Computed values

With r2SCAN meta-GGA, we obtain for Ba2 O6 Ru1 Ti1 (#38) a density of electronic states g(E) within roughly 0.2 eV on either side of the Fermi level of 0.145 states/eV per atom and a spin polarization near EF of -82.83 %.
Calculations on Bi1 Cr1 Mo1 Sb3 (#6) with r2SCAN meta-GGA yield a density of electronic states g(E) within roughly 0.2 eV on either side of the Fermi level of 0.343 states/eV per atom, a spin polarization near EF of -56.53 % and a largest on-site spin moment of 3.492 Bohr magnetons.
With DFT (PBE), we obtain for Ba1 O6 Sr1 Zr2 (#123) (-0.8% uniaxial strain parallel to [100]) a calculated Eg (direct) of 3.482 eV.
Calculations on rhombohedral potassium niobate (#160) (ε_biax = +1% in the (0001) plane) with DFT (PBE) (remark: doubtful) yield a hole eff. mass (directional harmonic avg.) of 1.758 mₑ.
With AM05, we obtain for C1 Nb1 V1 (#156) a density of electronic states g(E) within roughly 0.2 eV on either side of the Fermi level of 0.586 states/eV per atom and a Fermi velocity averaged over the Fermi surface of 2.384 10⁵ m/s.
With TPSS, we obtain for Mg1 O2 Zn1 (#156) (+1.5% uniaxial strain parallel to [0001]) a calculated band gap of 1.90 eV. As measured, Mg0.5Zn0.5O (alloy) has a band gap of 4.5 eV (film, metastable solid solution).
Calculations on HfZrS4 (P-3m1) (on the lattice of HfTiS4) with PBE+D3(BJ) yield a VRH shear modulus G of 38.57 GPa, a VRH Young's modulus of 95.55 GPa, a stiffness matrix element C11 of 176.2 GPa, a stiffness matrix element C12 of 42.29 GPa and a stiffness matrix element C13 of 18.59 GPa.
Calculations on SnSi2O6 (C2) (+1% uniaxial strain along [001]) with rev-vdW-DF2 yield a me* of 0.55 mₑ.